Calculations on a (11-20)-oriented ScCdInO4 surface in R3m (5.1 Å film) with r²SCAN yield a computed band gap of 1.80 eV.
Calculations on the point defect P_Si (site 4 of 4) in ordered Si0.5Ge0.5 in Pm (1 in 16) with TPSS (remark: doubtful: it includes the strain energy of another functional's geometry) yield a substitution energy E_sub of 0.42 eV.
Calculations on the point defect Vac_Ir^{0} in rutile iridium oxide (24-atom cell, Ir-rich) with PET-OMAD-S (machine-learned potential) yield a formation energy of 3.06 eV.
With HSE06@PBE, we obtain for a (11-20)-oriented ordered CdS0.5Se0.5 surface in R3m (4.2 Å film) an E_vac − E_CBM of 3.55 eV.